* clean Si(100)-p(2×2) surface with asymmetric dimers, N atom (bonded to 2 C and Zr, and to Si of the surface; one of 2 alike) of intact adsorbed ZrCp(NMe2)3, adsorbed at an areal density of 0.85/nm²: PBEsol ΔSCF on r2SCAN+rVV10 geometries (remark: not checked against measurements; partly dissociated, with a bond stretched by over 18%) core-level N 1s binding-energy shift (relative to N bonded to 2 C and Zr in gaseous ZrCp(NMe2)3) 1.32 eV
* perovskite-type BaTiO₃ with 2 Nb on the Ti sublattice and 1 vacancy on the Ba sublattice per 8 formula units, lowest-energy configuration found, zero stress, space group Cm, pseudocubic axes with a ≤ b ≤ c: r2SCAN+rVV10 (remark: not checked against measurements; includes local shifts around the defects) mean polar displacement of Ti along a 0.077 Å, mean polar displacement of Ti along b 0.077 Å, mean polar displacement of Ti along c 0.110 Å
* monoclinic HfO2 (space group P21/c), Nb on Hf's site: DD-RSH-CAM distance from the Nb atom to its nearest neighbour, O (charge +1) 1.91 Å, displacement of the Nb atom from the lattice site (charge +1) 0.04 Å, distance from the Nb atom to its nearest neighbour, O (charge 0) 1.99 Å, displacement of the Nb atom from the lattice site (charge 0) 0.04 Å, distance from the Nb atom to its nearest neighbour, O (charge -1) 2.09 Å, displacement of the Nb atom from the lattice site (charge -1) 0.05 Å
* TiSi2 (space group Fddd), Ni on Ti's site at the stacking fault on (001), with a shift of 1/4[110], axes b < a < c: DFT (r2SCAN) (remark: not checked against measurements) segregation energy (on the site nearest the fault plane, negative if bound) -0.137 eV, segregation energy (on the lowest site near the fault, negative if bound) -0.167 eV
* In-Zn-O in the amorphous phase (In:Zn at. ratio 5:1), O vacancy (charge +1): DFT (r2SCAN) (remark: not checked against measurements; a learned potential made the glass; such forms are almost never the stable ones; most sites may ionize in a larger cell) standard deviation of the whole ESR pattern from In, Ga and H hyperfine splittings (mean over 10 sites) 295.1 mT, standard deviation of the whole ESR pattern from In, Ga and H hyperfine splittings (lowest of 10 sites) 177.6 mT, standard deviation of the whole ESR pattern from In, Ga and H hyperfine splittings (highest of 10 sites) 414.5 mT, scatter (1σ) of the standard deviation of the whole ESR pattern from In, Ga and H hyperfine splittings (over 10 sites) 85.4 mT
* a shorted capacitor of tetragonal (P4mm) BaTiO3 (001) between SrO-ended SrRuO3(001) electrodes, 9 cation planes thick, ending in TiO2, cubic perovskite SrRuO3 strained to fit the film, abrupt single-domain model, polarity named as it started, at the interface that the polarization points away from: r2SCAN+rVV10 (remark: not checked against measurements; the film lost most of its polarization as it relaxed) distance from the film's outermost cations to the electrode's first plane 1.91 Å, buckling of the electrode's first plane 0.00 Å, Bader charge of the nearer half of the electrode 1.30 e/nm², mean Bader charge of the film's outermost O -1.31 e, greatest height of the film's O beyond its outermost cations 0.03 Å
* In-Ga-Zn oxide (amorphous, 1:2:1 metal atomic ratio), O atom (bonded to 2 In and 2 Ga; 2.73 Å from the defect) at an O vacancy holding two H (charge +2; as one H on metal and a hydroxyl; the missing O was bonded to 2 In, 1 Ga and 1 Zn; nearest metals Zn at 2.0 Å, Ga at 2.1 Å, In at 2.5 Å, In at 2.9 Å and Ga at 3.2 Å): HSE06 on r2SCAN geometries (remark: such values missed their lab check; a learned potential made the glass) quadrupole coupling C_Q of ¹⁷O -2.63 MHz
* Nb at the Σ13 (431) symmetric tilt grain boundary about [1̄11] in bcc Mo, area per solute atom of 1.01 nm²: DFT (r2SCAN) (remark: only its sign was checked against measurements) Rice-Wang change in the work of separation per solute atom (negative if embrittling) (solute at its most stable site on either fracture surface) 0.12 eV, change in the work of separation per area (solute at its most stable site on either fracture surface) 0.02 J/m²
* antimonselite (Sb₂Se₃), point defect Er_Sb, substitutional on Wyckoff letter c (multiplicity 4), selenium coordination number 6, mean neighbour distance 2.95 Å: r2SCAN+rVV10 with HSE06 band edges zero phonon line (electron capture at charge +2) 0.84 eV, relaxation energy (electron capture at charge +2) 0.96 eV, mean phonon energy (electron capture at charge +2) 9 meV, lower bound on the Huang Rhys factor (electron capture at charge +2) 101.6, classical barrier to nonradiative capture (electron capture at charge +2) 0.00 eV
* amorphous InGaZnO4, Zn atom (bonded to 4 O; 4.00 Å from the defect) at interstitial H (charge +1; as a hydroxyl; nearest metals Ga at 2.4 Å, In at 2.5 Å, In at 2.7 Å, In at 2.9 Å and In at 3.0 Å): DFT (r2SCAN) (remark: such values missed their lab check; a learned potential made the glass) quadrupole coupling C_Q of ⁶⁷Zn -26.5 MHz, field-gradient asymmetry η 0.26
* AlMe2Cl adsorbed on bare monoclinic ZrO2(-111), associative (non-dissociative) adsorption at 0.75 nm⁻²: RPA+rSE@PBEsol//r2SCAN+rVV10 (remark: not checked against measurements; counts from the monomer, though the vapour can be largely dimers) adsorption energy (negative if bound) -2.73 eV
* one additional H atom incorporated in an amorphous Pd₇₈Cu₆Si₁₆ matrix, energetically most favourable site in one cell, with palladium neighbours 1.81, 1.81, 1.87 and 1.87 Å away, ZPVE omitted: RPBE on rescaled r2SCAN geometries (remark: the same calculation in r2SCAN missed its lab check on diffusion barriers; a learned potential made the glass) solution energy at the most stable site (per atom, from H2 gas) -0.07 eV
* α-cristobalite SiO₂(101) surface with 4.9 single silanol groups per nm², N atom (in C8H19N2OW; bonded to C and W; one of 2 alike) of the adsorbed product of the step O-W(NtBu)2(NMe2)* + H2O → O-W(NtBu)2(OH)* + HNMe2 (earlier: W(NtBu)2(NMe2)2 binds at O-H and loses NMe2 as HNMe2), adsorbed at an areal density of 0.61/nm²: PBEsol ΔSCF on r2SCAN+rVV10 geometries (remark: its lab check passed, but had no case like this; the product may have lower forms) core-level N 1s binding energy (from the vacuum level of the adsorbate-free surface, calibrated to one measured line) 402.82 eV
* perovskite SrTiO₃ with 1 Sr replaced by Ba in a supercell of 4 formula units, (001) film biaxially strained by +2%, Pm structure: DFT-LDA (remark: not checked against measurements; functionals give different space groups; for one orientation of the dopants) calculated band gap 2.11 eV
* gas-phase dissociative electron attachment e⁻ + AlH2(nPr) → AlH2⁻ + nPr: ωB97M-V//ωB97X-D3(BJ) (remark: not checked against measurements) thermochemical threshold energy at 0 K 2.24 eV
* O adsorbed on clean Ge(100)-p(2×2) with tilted dimers, 3.1 atoms/nm², reaction H2O(g) → O(surface) + H2(g), lateral cell area of 1.28 nm²: HSE06//r2SCAN+rVV10 (remark: r2SCAN+rVV10 missed its lab check on metals; a rebuilt layer, which a real surface needn't reach) mean reaction energy (from zero up to this coverage) 0.18 eV
* PtSiY (space group Pnma, orthorhombic), structure optimized with r2SCAN, axes chosen so that c > a > b: PBEsol + Boltzmann transport with a constant mean free path (remark: not checked against measurements) transverse orbital magnetoresistance Δρ/ρ (averaged over three axes, with field times mean free path at 100 T nm) 2.4 %, transverse orbital magnetoresistance Δρ/ρ (averaged over three axes, with field times mean free path at 1000 T nm) 55 %, longitudinal orbital magnetoresistance Δρ/ρ (averaged over three axes, with field times mean free path at 100 T nm) 1.5 %, longitudinal orbital magnetoresistance Δρ/ρ (averaged over three axes, with field times mean free path at 1000 T nm) 25 %
* the gas-phase dissociation ScCl3(CO)⁺ → ScCl2(CO) + Cl⁺: ωB97M-V//ωB97X-D3(BJ) (remark: not checked against measurements) dissociation energy at 0 K 7.15 eV
* wurtzite AlN (space group P63mc), K on Al's site, charge -2, no free-carrier scattering, 1e20 defects/cm³, averaged over directions: PBEsol (partly with r2SCAN force constants) + T-matrix and Boltzmann transport (remark: the same calculation in r2SCAN missed its lab check on dopants that give free carriers; the defect's scattering is probably a little low) lattice thermal conductivity at 300 K (with only the defect's force-constant change) 117 W/(m K)
* the reaction NiO(CH2CHCH2)* → NiO* + CH2CHCH2* on Ni(111): rev-vdW-DF2 (remark: this method missed its lab check) activation barrier from the adsorbed reactant 0.74 eV
* gas-phase dissociation PH2(OSiMe3) → PH(OSiMe3) + H: ωB97M-V//ωB97X-D3(BJ) (remark: not checked against measurements) bond dissociation energy at 0 K 3.25 eV
* dissociative electron capture by gaseous TaO(OH)₂ to form the TaO(OH)⁻ anion and neutral OH: ωB97M-V//ωB97X-D3(BJ) (remark: not checked against measurements) thermochemical threshold energy at 0 K 4.32 eV
* hydroxylated α-Al2O3(0001), with 15.3 bridging OH per nm², band of the O-H stretch of hydrogen-bonded OH bonded to two Al (mixed with the O-H stretch of weakly hydrogen-bonded OH bonded to two Al; the highest in wavenumber of 3 such; one mode per cell) at the reacting site after the step O-H* + SiMe3Cl → O-SiMe3* + HCl, 1.4 nm² cell: HSE06-D3(BJ) (remark: such values missed their lab check in r2SCAN+rVV10; the product may have lower forms) harmonic wavenumber 3904 cm-1
* bare Co(0001), reaction Mo(MeCp)(CO)2(NO) → O* + C8H7MoNO2* (Mo(MeCp)(CO)2(NO) = dicarbonyl(methylcyclopentadienyl)(nitrosyl)molybdenum), 0.84 nm² cell: RPBE//r2SCAN+rVV10 (remark: not checked against measurements; other bonds change too) reaction energy (from the separated reactants to the adsorbed products, with the surface annealed) -2.09 eV
* F⁻ loss from gaseous HfF₄(thf) upon electron attachment to leave HfF₃(thf), thf: tetrahydrofuran: r2SCAN-D4//ωB97X-D3(BJ) (remark: not checked against measurements) thermochemical threshold energy at 0 K 3.69 eV
* amorphous Ga₂O₃, Ga atom (bonded to 4 O; 3.04 Å from the defect) at an O vacancy holding one H (charge +1; as H on metal; the missing O was bonded to 3 Ga; nearest metals Ga at 1.8 Å, Ga at 2.0 Å, Ga at 2.9 Å, Ga at 3.0 Å and Ga at 3.4 Å): DFT (r2SCAN) (remark: not checked against measurements; a learned potential made the glass; without the cell's charged background, about 0.2 eV higher per unit of positive charge; with the core hole its sign may differ) initial-state Ga 1s binding-energy shift (relative to its element's mean in the defect-free film) 0.28 eV, initial-state Ga 1s binding-energy shift (relative to the same atom without the defect) 0.24 eV
* α-AlF3(01-12) at its fivefold site, reaction Al* + 3 F* + 3 HCOOH(g) → Al vacancy + Al(HCOO)3(g) + 3 HF(g) at a top Al atom (originally bonded to 5 F), 1.92 nm² cell: RPBE//r2SCAN+rVV10 (remark: r2SCAN+rVV10 missed its lab check on which materials etch) overall reaction energy per atom removed 3.61 eV
* amorphous Si3N4 with 4.3 NH2 and 4.3 NH per nm², reaction N-H* + HfCp2Me2 → N-Hf(C5H5)2Me* + CH4 (HfCp2Me2 = bis(cyclopentadienyl)dimethylhafnium) at a full inhibitor layer of acetic acid (bound by AcOH + NH2* → C2H3O2* + NH3; 4.3 per nm²), 1.16 nm² cell, gas at 10 Pa: transition-state theory on rev-vdW-DF2//r2SCAN+rVV10 (remark: not checked against measurements; from a constrained structure, not a true saddle; its edge-sharing tetrahedra may be unusually reactive; one patch of a glass that a learned potential made; the slab has a lower form; with estimated vibrations) Arrhenius activation energy of the reaction from the adsorbed state (250 °C) 1.91 eV, log10 of the rate constant of the reaction from the adsorbed state in s⁻¹ (250 °C) -7.5, log10 of the reverse rate constant in s⁻¹ (250 °C) 8.8, log10 of the reaction probability per collision (250 °C) -19.1
* ZrB2 (space group P6/mmm), Zr migration by the vacancy mechanism, self-diffusion, rich limits set by the pure elements or spontaneous vacancies, ignoring other compounds: optB86b-vdW on r2SCAN geometries (remark: the same calculation in r2SCAN missed its lab check; may not be converged with the cell's size; diffusion in real samples may be far faster) activation energy of diffusion with equilibrium vacancies (Zr-rich) 11.46 eV, activation energy of diffusion with equilibrium vacancies (B-rich) 8.30 eV
* aqueous [Cr(OH)4(H2O)2]⁻, octahedral, quartet: B3LYP-D4/C-PCM with no outer waters O-H bond length of the most positive H 0.971 Å, zero-point energy 259.7 kJ/mol, coordination number of Cr 6
* gas-phase dissociative electron attachment e⁻ + GaCl(OiPr) → Ga(OiPr) + Cl⁻: PBE0-D3(BJ)//ωB97X-D3(BJ) (remark: not checked against measurements) thermochemical threshold energy at 0 K -1.27 eV
* bare Si(001)-2×1 surface with one Ga atom buried just below the reaction site, reaction PH3(g) → PH2* + H* (dissociative adsorption) at the two atoms of one dimer (bare Si and bare Si), 2.36 nm² slab cell: rev-vdW-DF2//r2SCAN+rVV10 (remark: r2SCAN+rVV10 missed its lab check on barriers) transition-state energy (relative to the separated reactants) -0.41 eV, reverse barrier 1.65 eV